Computed values

1. vapor-phase conversion of ZrF4 and SiH(CH3)3 into ZrHF3 and SiF(CH3)3 by exchange of ligands: ωB97X-D3(BJ) activation entropy at 298 K and 1 bar relative to the separated reactants on the singlet surface -157.9 J/(mol K), zero-point vibrational energy contribution to the enthalpy of activation from separated reactants along the singlet path 3.8 kJ mol⁻¹